Calculated properties

- Pt₃TeSe₃S₂ (Cm): r2SCAN+D3(BJ) calculated electronic band gap 0.00 eV
- Ge2TeSe4S2 (Cm): LDA N(E) within ~0.4 eV of E_F 0.168 states/eV per atom
- NdTe₃ (neodymium tritelluride) (Cmcm), sheet, 2 layers: HSE06+D3(BJ) magnetic moment per atom 0.75 Bohr magnetons per atom
- Ga₄NP₂Sb (P3m1), neutral antimony-on-nitrogen antisite defect, 32-atom cell: HSEsol N(E) within ~0.4 eV of E_F 0.110 states/eV per atom
- Ca₂Ag₃Ga₄Al (P4̄m2): r²SCAN cell parameter a 4.142 Å, lattice constant c 11.76 Å
- Zr₃Nb₂MoN₆ (P3m1), titanium substituting for niobium (site 2 of 2), 1 in 8: r²SCAN ΔE_sub -0.95 eV
- L12 TaRh₃ (Pm3̄m), aluminum substituting for rhodium, 8.33% Al: r²SCAN average distance from the impurity site to the 12 nearest atoms 2.748 Å, volumetric strain based on volume per atom 0.465 %
- RhNi₂Al₃ (P4/mmm): TM N(E) within ~0.2 eV of E_F 0.380 states/eV per atom
- IrRhZnSi (F-43m), (110) surface, 4.2 Å film: GGA-PBEsol surface energy 1.74 J m⁻²
- V₃WAl₂C₂ (P3m1), neutral vacancy on the tungsten sublattice, 32-atom cell, from the pure elements: r²SCAN defect formation enthalpy ΔH_f 1.82 eV
- TaPdNiTe₃ (P2₁/m), sheet, 1 layer: r²SCAN (remark: doubtful: it includes the strain energy of another functional's geometry) formation energy from the elements -0.41 eV per atom
- Sr₃Cr₂O₈ (R3̄m): HSE (remark: doubtful: differences from other cells or methods may come from unequal k-meshes, smearings or other settings) largest local magnetic moment (spin contribution) 1.044 μB